Calculated properties

crystal	space group	system	method	remark	result
Co4Pd2Ni	R3m	-	GGA-PBEsol	-	density of states within about 0.2 eV of the Fermi level 1.163 states/eV per atom; spin polarisation near the Fermi level -68.46 %; largest spin moment on one atom 1.857 μB
orthorhombic MgScGa	Pnma	(0 0 1)-oriented surface, film thickness 12.4 Å	r2SCAN meta-GGA	-	density of states within about 0.2 eV of the Fermi level 0.797 states/eV per atom
orthorhombic Hf$_6$VZn$_5$	Cmmm	(0 1 0)-oriented surface, film thickness 6.9 Å	GGA-PBEsol	-	density of states within about 0.2 eV of the Fermi level 1.088 states/eV per atom; largest spin moment on one atom 0.000 μB
Ta4Co5	I4/mmm	(100) surface, 8.0 Å film	r2SCAN meta-GGA	-	density of states within about 0.2 eV of the Fermi level 0.923 states/eV per atom
hexagonal CoNiAs	P$\bar{6}$2m	(10$\bar{1}$0)-oriented surface, film thickness 15.6 Å	HSE06 hybrid DFT	-	density of states within about 0.2 eV of the Fermi level 0.358 states/eV per atom
Fe4Pt	I4/m	(110) surface, 9.2 Å film	GGA-PBEsol	-	density of states within about 0.2 eV of the Fermi level 0.975 states/eV per atom; spin polarisation near the Fermi level -53.72 %; largest spin moment on one atom 2.966 μB
monoclinic SrZnSn$_2$	P2$_1$/m	(1 1 0)-oriented surface, film thickness 9.8 Å	HSE06 hybrid DFT	doubtful: the cells may differ in a second way, such as a distortion that only some of them made, so their differences needn't come from the stated change	density of states within about 0.2 eV of the Fermi level 0.288 states/eV per atom
orthorhombic YNiAl$_2$	Cmmm	-	GGA-PBEsol	-	density of states within about 0.2 eV of the Fermi level 0.622 states/eV per atom; shear modulus (Hill average) 48.69 GPa; Young's modulus (Hill average) 125.1 GPa; Poisson's ratio (Hill average) 0.285; longitudinal speed of sound in a polycrystal 5.904 km/s; transverse speed of sound in a polycrystal 3.240 km/s